DFT results

RPBE predicts that Ca₂TiNbO₆ (P4/mmm) has an electronic density of states near the Fermi level (within about 0.4 eV) of 0.203 states/eV per atom.
r²SCAN gives Ta₂NbN₃ (P6̄m2) an electronic density of states near the Fermi level (within about 0.4 eV) of 0.060 states/eV per atom.
r²SCAN predicts that Al replacing Si (next to 4 C) in Si₂CGe (P4̄m2) (6.25% Al-doped) has an electronic density of states near the Fermi level (within about 0.4 eV) of 0.099 states/eV per atom.
r²SCAN gives a neutral Pt-on-Se antisite (site 2 of 4) in ordered PtS₀.₄Se₁.₆ (P3̄m1) (supercell of 45 atoms) an electronic density of states near the Fermi level (within about 0.4 eV) of 0.178 states/eV per atom.
GGA-PBEsol predicts that the (11-20) surface of hexagonal FeTe (P63/mmc) (8.0 Å film) has an electronic density of states near the Fermi level (within about 0.4 eV) of 1.159 states/eV per atom, a spin polarization P close to the Fermi level of -39.02 % and a max. atomic spin moment ms of 1.653 μ_B.
GFN1-xTB (tight binding) gives CSi3 (R-3) an electronic density of states near the Fermi level (within about 0.4 eV) of 0.238 states/eV per atom.
GGA-PBE gives a neutral Si-on-Ge antisite (next to 3 C and 1 Si) in Ge₂SiC (P3m1) (supercell of 36 atoms) an electronic density of states near the Fermi level (within about 0.4 eV) of 0.161 states/eV per atom.
GGA-PBE predicts that Ca₂SnPCl₃ (P4/mmm) has an electronic density of states near the Fermi level (within about 0.4 eV) of 0.113 states/eV per atom.
r²SCAN predicts that Al substituting for Sn in SiSn (R-3m) (25% Al) has an electronic density of states near the Fermi level (within about 0.4 eV) of 0.205 states/eV per atom.
GGA-PBEsol predicts that a neutral Zn vacancy in Ru₂ZnGe (P4/mmm) (supercell of 32 atoms) has an electronic density of states near the Fermi level (within about 0.4 eV) of 0.972 states/eV per atom.
GGA-PBEsol predicts that Al replacing Co in cobalt disilicide (R3̄m) (biaxial ε∥ = -2.25% on (111), doping level 1/8) has an electronic density of states near the Fermi level (within about 0.4 eV) of 0.264 states/eV per atom.
GGA-PBEsol gives Sc replacing Mo in BaMoO₃ (Cmmm) (ε_biaxial = +2%, strain plane (110) in the ordered-cell basis, Sc doping level 25%) an electronic density of states near the Fermi level (within about 0.4 eV) of 0.277 states/eV per atom.
WC predicts that W replacing Nb in D019 NbCo₃ (substituted fraction x = 1/6) (remark: doubtful: the average over energy may be far from the value at the Fermi level itself, and can even change the other way) has an electronic density of states near the Fermi level (within about 0.4 eV) of 1.060 states/eV per atom.
r²SCAN predicts that Ta₂VC₃ (I4/mmm) has an electronic density of states near the Fermi level (within about 0.4 eV) of 0.396 states/eV per atom.
SCAN predicts that a neutral native C interstitial in Ti₇WC₄ (R3m) (supercell of 24 atoms) has an electronic density of states near the Fermi level (within about 0.4 eV) of 0.469 states/eV per atom.
GGA-PBE predicts that LiGe (I41/amd) has an electronic density of states near the Fermi level (within about 0.4 eV) of 0.221 states/eV per atom.
GGA-PBEsol predicts that Ag substituting for In (site 1 of 3) in Pt2In3Sn (R3m) (8.33% Ag) (remark: doubtful: the k-mesh, or the interpolation on it, may be too coarse) has an electronic density of states near the Fermi level (within about 0.4 eV) of 0.393 states/eV per atom.
LDA predicts that NiCu2Au (P2/m) (remark: doubtful: the average over energy may be far from the value at the Fermi level itself, and can even change the other way) has an electronic density of states near the Fermi level (within about 0.4 eV) of 0.593 states/eV per atom.
GGA-PBE predicts that Mg replacing In (next to 1 As and 3 Sb) in In₃AsSb₂ (P3m1) (substituted fraction x = 1/12) has an electronic density of states near the Fermi level (within about 0.4 eV) of 0.154 states/eV per atom.
LAK gives NbVN₂ (P6̄) an electronic density of states near the Fermi level (within about 0.4 eV) of 0.207 states/eV per atom.
GGA-PBEsol predicts that ordered Hf₀.₅Zr₀.₅N (P4/mmm) (ε_biaxial = -0.8%, strain plane (001)) has an electronic density of states near the Fermi level (within about 0.4 eV) of 0.295 states/eV per atom.
r²SCAN gives Bi replacing Si (next to 1 Si and 3 Sn) in Si₃CSn₂ (P3m1) (substituted fraction x = 1/12) an electronic density of states near the Fermi level (within about 0.4 eV) of 0.190 states/eV per atom.
r²SCAN gives bct Sn (I4/mmm) an electronic density of states near the Fermi level (within about 0.4 eV) of 0.516 states/eV per atom.
r²SCAN gives a neutral W-on-Mo antisite (site 2 of 2) in WMo4C5 (Amm2) (30-atom cell) an electronic density of states near the Fermi level (within about 0.4 eV) of 0.185 states/eV per atom.